compound & space group & system & theory & remark & result \\
\hline
Li3NiFe4O8 & P-4m2 & temperature: 300 & Boltzmann equation in the hybrid HSE06 & without scattering by spins, k-mesh untested & orientation-averaged phonon thermal conductivity at room temperature calculated with the HSE06 hybrid functional 4.8 W m-1 K-1; smallest eigenvalue of κ_lat (HSE06, phonon BTE, T = 300 K) 4.24 W m-1 K-1; ratio of κ_L along the most conductive direction to that along the least conductive at room temperature (Boltzmann transport, HSE06) 1.23 \\
tetragonal Cu2GaAlS4 & #82 & temperature: 300 & Boltzmann equation in the hybrid HSE06 & - & orientation-averaged phonon thermal conductivity at room temperature calculated with the HSE06 hybrid functional 6.86 W m-1 K-1; smallest eigenvalue of κ_lat (HSE06, phonon BTE, T = 300 K) 6.74 W m-1 K-1; ratio of κ_L along the most conductive direction to that along the least conductive at room temperature (Boltzmann transport, HSE06) 1.05; average phonon linewidth-to-frequency ratio at room temperature from the Boltzmann transport equation with HSE06 2.68 %; proportion of lattice thermal conductivity due to interband phonon tunnelling at room temperature (Boltzmann transport, HSE06) 1.67 % \\
triclinic LuMoO4 & #2 & temperature: 300 & Boltzmann equation in the hybrid HSE06 & - & orientation-averaged phonon thermal conductivity at room temperature calculated with the HSE06 hybrid functional 6.89 W m-1 K-1; smallest eigenvalue of κ_lat (HSE06, phonon BTE, T = 300 K) 4.95 W m-1 K-1; ratio of κ_L along the most conductive direction to that along the least conductive at room temperature (Boltzmann transport, HSE06) 1.72; average phonon linewidth-to-frequency ratio at room temperature from the Boltzmann transport equation with HSE06 1.68 %; proportion of lattice thermal conductivity due to interband phonon tunnelling at room temperature (Boltzmann transport, HSE06) 3.74 % \\
orthorhombic AgZn2GaS4 & #31 & temperature: 300 & Boltzmann equation in the hybrid HSE06 & - & orientation-averaged phonon thermal conductivity at room temperature calculated with the HSE06 hybrid functional 5.28 W m-1 K-1; smallest eigenvalue of κ_lat (HSE06, phonon BTE, T = 300 K) 5.21 W m-1 K-1; ratio of κ_L along the most conductive direction to that along the least conductive at room temperature (Boltzmann transport, HSE06) 1.04; average phonon linewidth-to-frequency ratio at room temperature from the Boltzmann transport equation with HSE06 1.88 %; proportion of lattice thermal conductivity due to interband phonon tunnelling at room temperature (Boltzmann transport, HSE06) 2.35 % \\
orthorhombic MnVO4 & #63 & temperature: 300 & Boltzmann equation in the hybrid HSE06 & without scattering by spins & orientation-averaged phonon thermal conductivity at room temperature calculated with the HSE06 hybrid functional 8.99 W m-1 K-1; smallest eigenvalue of κ_lat (HSE06, phonon BTE, T = 300 K) 6.39 W m-1 K-1; ratio of κ_L along the most conductive direction to that along the least conductive at room temperature (Boltzmann transport, HSE06) 1.66 \\
orthorhombic Ca2HfO4 & #61 & temperature: 300 & Boltzmann equation in the hybrid HSE06 & - & orientation-averaged phonon thermal conductivity at room temperature calculated with the HSE06 hybrid functional 5.3 W m-1 K-1; smallest eigenvalue of κ_lat (HSE06, phonon BTE, T = 300 K) 4.89 W m-1 K-1; ratio of κ_L along the most conductive direction to that along the least conductive at room temperature (Boltzmann transport, HSE06) 1.22; mode-averaged phonon linewidth normalized by frequency at room temperature with the HSE06 hybrid functional 2.1 %; proportion of lattice thermal conductivity due to interband phonon tunnelling at room temperature (Boltzmann transport, HSE06) 10.76 % \\
rhombohedral HgZnSeS & #160 & temperature: 300 & Boltzmann equation in the hybrid HSE06 & - & orientation-averaged phonon thermal conductivity at room temperature calculated with the HSE06 hybrid functional 1.6 W m-1 K-1; smallest eigenvalue of κ_lat (HSE06, phonon BTE, T = 300 K) 1.34 W m-1 K-1; ratio of κ_L along the most conductive direction to that along the least conductive at room temperature (Boltzmann transport, HSE06) 1.26; average phonon linewidth-to-frequency ratio at room temperature from the Boltzmann transport equation with HSE06 5.80 %; proportion of lattice thermal conductivity due to interband phonon tunnelling at room temperature (Boltzmann transport, HSE06) 5.00 % \\
rhombohedral NaInNb(PO4)3 & #148 & temperature: 300 & Boltzmann equation in the hybrid HSE06 & - & orientation-averaged phonon thermal conductivity at room temperature calculated with the HSE06 hybrid functional 1.17 W m-1 K-1; smallest eigenvalue of κ_lat (HSE06, phonon BTE, T = 300 K) 0.97 W m-1 K-1; ratio of κ_L along the most conductive direction to that along the least conductive at room temperature (Boltzmann transport, HSE06) 1.31; average phonon linewidth-to-frequency ratio at room temperature from the Boltzmann transport equation with HSE06 7.88 %; proportion of lattice thermal conductivity due to interband phonon tunnelling at room temperature (Boltzmann transport, HSE06) 52.99 % \\